1. the product complex of the gas-phase ligand exchange TiBr4 + Zn(C2H5)2 → Ti(C2H5)Br3 + Zn(C2H5)Br, singlet: PW6B95-D3(BJ)//ωB97X-D3(BJ) (remark: not checked against measurements) ΔH(298 K) relative to separated reactants -80.9 kJ/mol
2. fluorinated monoclinic HfO2(-111), with 18.3 F per nm², ligand transfer F* + BCl3 → Cl* + BFCl2, which hands Cl to a top Hf atom (originally bonded to 5 F and 3 O), 1.31 nm² cell: RPBE//r²SCAN+rVV10 (remark: not checked against measurements; a surface atom is also pulled from its site; the product has a lower form; the starting site has a lower form; the surface is metastable, as it has a lower form) energy change of reaction, separated reactants to products after desorption -0.92 eV, reaction energy of the product desorption step -0.63 eV
3. the reaction Ti(CH3C(CH2)CH3)I3* → TiI3* + CH3C(CH2)CH3* on Al-terminated Al3Ti(110): harmonic transition-state theory on RPBE//rev-vdW-DF2 (remark: the saddle has no imaginary mode on a rigid slab) log10 kf(200 °C) in s⁻¹ 11.3, log10 kf(300 °C) in s⁻¹ 11.7, log10 kf(400 °C) in s⁻¹ 11.9, log10(k_rev/s⁻¹) at 300 °C, per site at unit coverages 3.9
4. W(110), with half a layer of O in threefold hollows (2×1), reaction SiMe3(NMe2) → C5H14NSi* + H* (by C-H scission, on the surface's metal atoms; SiMe3(NMe2) = (dimethylamino)trimethylsilane), 1.13 nm² cell: optB88-vdW//r²SCAN+rVV10 (remark: not checked against measurements) reaction energy from the separated reactants to the adsorbed products, with the surface annealed -0.63 eV
5. diamond cubic Si in Fd-3m, no. 227, In_Si defect, charge 0, spin 1/2, about Cs symmetry, nucleus: Si with 3 Si at 2.33 to 2.35 Å and 1 In at 2.53 Å, 4.13 Å from the atom with the most spin, mean of 2 alike: DD-PBE0 on HSE06 geometries (remark: the cell is far too small for this state) net unpaired spin inside the atomic Voronoi polyhedron 0.022 electrons
6. 3C-SiC (space group F-43m) doped with 1.5×10²¹ cm⁻³ As occupying 3.12% of the Si sites, neutral dopants arranged periodically, fixed undoped r2SCAN cell, without spin-orbit interaction: r2SCAN (remark: not checked against measurements) VBM energy of the doped crystal relative to the pristine VBM, after alignment at the host cores -0.055 eV, remaining spectral weight at the top of the valence band 100 %, As share of the VB edge 0.6 %, dopant-induced CB edge shift (host-core reference) -0.060 eV, spectral weight PKm(k) of the conduction band edge state 100 %, atom-projected weight of As at the conduction band edge EC 3.8 %
7. bare TiN(100), RuO4 adsorbed on a full inhibitor layer of ethanethiol (bound by EtSH → C2H5S* + ½ H2; 5.0 per nm²), 1.78 nm² cell: rev-vdW-DF2//r²SCAN+rVV10 (remark: not checked against measurements; the adsorbed precursor is ionized, so this holds only at about one per cell) E_ads of the molecule (negative = bound) -0.57 eV
8. single Ti-for-Al substitution 4.2 Å under the mixed Al–Ru termination of RuAl(110): rev-vdW-DF2 vertical offset of Ti above the highest atoms of the clean substrate -4.21 Å, distance of Ti from the ideal lattice position 0.00 Å, nearest Ti–Ru separation 2.60 Å, nearest Ti–Al separation 2.98 Å, net Bader charge of Ti 1.32 e, maximum displacement of the host atoms 0.04 Å
9. PtScP in Pnma, no. 62, r2SCAN-optimized geometry with lattice parameters b < a < c: LAK + Boltzmann transport with a constant mean free path (remark: not checked against measurements; its Fermi surface is small, so slight doping could change this greatly) [ρ(B) − ρ(0)]/ρ(0) (orbital, B ⊥ J, mean of three axes, Bλ = 100 T nm) 4.8 %, [ρ(B) − ρ(0)]/ρ(0) (orbital, B ⊥ J, mean of three axes, Bλ = 1000 T nm) 210 %, orbital LMR at B × MFP = 100 T nm (mean of three axes) 1.5 %, orbital LMR at B × MFP = 1000 T nm (mean of three axes) 34 %
10. the gas-phase ion-pair formation e⁻ + GeH2(OH)2 → GeH(OH)2⁺ + H⁻ + e⁻: PBE0-D3(BJ)//ωB97X-D3(BJ) (remark: not checked against measurements) thermodynamic threshold energy at 0 K 10.26 eV
11. amorphous phase of In-Ga-Zn-O with 4:1:1 cation stoichiometry, In atom (bonded to 5 O at 2.07 to 2.37 Å), melt-quench model no. 2, without defects: r2SCAN (remark: such values missed their lab check, which had only other elements; a learned potential made the glass) ¹¹⁵In nuclear quadrupole coupling constant (C_Q) 236 MHz, electric-field-gradient (EFG) asymmetry η 0.46
12. Cl substituting for one Ni atom at a depth of 1.4 Å in Al-terminated NiAl(100): r²SCAN+rVV10 on rescaled rev-vdW-DF2 geometries (remark: the same calculation in rev-vdW-DF2 missed its lab check on pure metals; the clean slab may be magnetic; metastable, as the impurity lies over 1 eV lower away from the site) formation energy of substitutional Cl on the Ni site, with μ_Cl from gas-phase HCl − ½ H2 and μ_Ni from ferromagnetic bulk Ni 4.32 eV